At the MS2 level, the (11-20) ScInSe2 surface (space group R-3m, #166) (3.9-Å-thick slab) shows an E_vac − E_VBM of 5.6 eV.
At the r2SCAN+D3(BJ) level, the (110) surface of fergusonite LuNbO4 (space group C2/c) (4.7 Å film) shows an E_vac − E_VBM of 6.7 eV.
At the HSE12 level, the (100) surface of AgCd2GaS4 (space group I-42m) (14.4 Å film) shows an E_vac − E_VBM of 7.2 eV.
According to GGA-PBEsol, the (100) In3AsSSe2 surface (space group Pmn2_1, #31) (8.2-Å-thick slab) has an E_vac − E_VBM of 5.6 eV.
According to HSE12, the (001) monoclinic zinc diarsenide surface (7.8-Å-thick slab) has an E_vac − E_VBM of 5.2 eV.
According to GGA-PBEsol, a (010)-oriented film of thallous fluoride (TlF) (~9 Å thick, outermost Tl replaced by K) has an E_vac − E_VBM of 4.8 eV.
According to HISS, the (11-20) MgZn2O3 surface (space group P-3m1, #164) (4.5-Å-thick slab) has an E_vac − E_VBM of 5.7 eV.
According to GGA-PBEsol, the (010) UAg2Tl2Se4 surface (space group C2/m, #12) (4.2-Å-thick slab) has an E_vac − E_VBM of 4.7 eV.
According to r²SCAN, the (100) Mg2ZnSSe2 surface (space group Cmc2_1, #36) (18.5-Å-thick slab) has an E_vac − E_VBM of 6.3 eV.
According to MS1, the (110) face of sodium metagallate (NaGaO2) (space group I-42d, #122) (7.3-Å-thick slab) has an E_vac − E_VBM of 5.8 eV.
At the r²SCAN level, the (100) IrAsTe surface (space group P2_1/c, #14) (12.4-Å-thick slab) shows an E_vac − E_VBM of 4.9 eV.
According to GAM, the (11-20) surface of Cs4KH5 (space group R-3m) (6.5 Å film) has an E_vac − E_VBM of 2.9 eV.
According to HISS, the (11-20) NdAlH6 surface (space group R-3m, #166) (6.3-Å-thick slab) (remark: doubtful: this k-mesh is coarse for a metal) has an E_vac − E_VBM of 6.5 eV.
According to HSE, the (100) CaPdBN surface (space group P4/nmm, #129) (13.1-Å-thick slab) has an E_vac − E_VBM of 3.3 eV.
At the HSE level, the (010) YCuSTe surface (space group P2_1/c, #14) (11.0-Å-thick slab) shows an E_vac − E_VBM of 5.6 eV.
At the LDA level, a 2D sheet of HfPtSe2Te2 (space group Cm, #8) (1 monolayer) (remark: doubtful) shows an E_vac − E_VBM of 5.0 eV.
According to revTPSS, the (100) RbMgBi surface (space group P4/nmm, #129) (7.4-Å-thick slab) has an E_vac − E_VBM of 3.4 eV.
At the sX-LDA level, the (110) surface of InHBr (space group C2/m) (12.7 Å film) (remark: doubtful: the cells may differ in a second way, such as a distortion that only some of them made, so their differences needn't come from the stated change) shows an E_vac − E_VBM of 5.9 eV.
According to LDA, a sheet of HfZrSSe3 (space group Cm) (1 layer) has an E_vac − E_VBM of 5.9 eV.
According to optPBE-vdW, the (100) Na5BrI4 surface (space group I4/mmm, #139) (9.0-Å-thick slab) has an E_vac − E_VBM of 5.8 eV.
At the SCAN level, the (10-10) NaIrS2 surface (space group P-3m1, #164) (15.7-Å-thick slab) shows an E_vac − E_VBM of 4.7 eV.
At the LDA level, the (101) surface of Ag2CdI4 (space group I-42m) (17.0 Å film) shows an E_vac − E_VBM of 6.2 eV.
At the HSE level, a (001)-oriented film of silver iron oxide (AgFeO2) (around 10 Å in thickness, indices relative to the ordered structure's axes, outermost Ag exchanged for Na) (remark: doubtful: the run may have ended in a false, metastable or unconverged electronic or spin state) shows an E_vac − E_VBM of 4.5 eV.
According to r2SCAN+SOC, the (100) Sr3AsBi surface (space group Pmmn, #59) (7.2-Å-thick slab) has an E_vac − E_VBM of 3.6 eV.
At the r²SCAN level, a (11-20)-oriented film of Cs2KI3 (slab thickness ca. 10 Å, Miller indices {110} in the underlying cubic lattice, Rb substitution at the outermost Cs positions) shows an E_vac − E_VBM of 5.5 eV.
At the HSE level, the (11-20) LiCrSe2 surface (space group P-3m1, #164) (10.9-Å-thick slab) shows an E_vac − E_VBM of 5.7 eV.
At the HSE level, a neutral Zr vacancy in a sheet of zirconium monotelluride (ZrTe) (36-atom supercell) (remark: doubtful) shows an E_vac − E_VBM of 4.0 eV.
According to HSEsol, a (100)-oriented film of SrAl2Te4 (thickness ≈ 12 Å, indices referred to the ordered cell) has an E_vac − E_VBM of 6.0 eV.
At the HSE level, the (11-20) YSiO surface (space group R-3m, #166) (5.6-Å-thick slab) shows an E_vac − E_VBM of 3.6 eV.
At the GGA-PBEsol level, the (010) surface of Cu2ZnSiO4 (space group C2/m) (7.0 Å film) shows an E_vac − E_VBM of 4.9 eV.
At the HSE level, the (100) TlInF3 surface (space group I4/mmm, #139) (4.3-Å-thick slab) shows an E_vac − E_VBM of 7.0 eV.
At the rev-vdW-DF2 level, a sheet of PdGeS3 (space group Cmc21) (1 layer) shows an E_vac − E_VBM of 5.7 eV.